With ωB97M-V//ωB97X-D3(BJ), we obtain for the gas-phase dissociative electron attachment e⁻ + SeCl(OEt) → SeCl + OEt⁻ (remark: not checked against measurements) a thermochemical onset at 0 K of 0.71 eV.